First-principles data

Task: estimate the r²SCAN+rVV10 result for InMe2(OiPr) adsorbed on bare Cu(111) (undissociated, 0.67 molecules/nm²) (remark: at best metastable, as a reacted form is lower in r2SCAN+rVV10).
Answer: shortest In-Cu bond length between adsorbate and surface 2.66 Å, shortest O-Cu bond length between adsorbate and surface 2.05 Å, largest change in In-O bond length on adsorption 0.334 Å, largest change in In-C bond length on adsorption 0.036 Å and largest change in C-O bond length on adsorption 0.030 Å